At the transition-state theory on r2SCAN+rVV10 (no better than guessing on published processes) level, the initial uptake of tricarbonyl(trimethylenemethane)ruthenium with no inhibitor on wurtzite CoO(0001) with 5.7 bridging OH per nm² (a model of cobalt's native oxide) versus amorphous SiO2 with 4.1 OH per nm² (P_prec = 10 Pa) (remark: this method missed its lab check on sticking probabilities; first steps on ideal surfaces, not a film's selectivity; one patch of a glass that a learned potential made; the limits are for a further step that takes 1 s or no time; the reference surface relaxed to a lower form; the slab has a lower form; this approach missed its lab check on selectivity; uptake on oxidised Co is rough) shows a lower limit of log10 of the uptake rate on oxidised Co over that on SiO2 at 150 °C of -3.9, a lower limit of log10 of the uptake rate on oxidised Co over that on SiO2 at 250 °C of -4.3, a lower limit of log10 of the uptake rate on oxidised Co over that on SiO2 at 350 °C of -2.9, an upper limit of lg(R_Co,ox/R_SiO2) at T = 150 °C of -0.3, an upper limit of lg(R_Co,ox/R_SiO2) at T = 250 °C of 1.4 and an upper limit of lg(R_Co,ox/R_SiO2) at T = 350 °C of 3.4.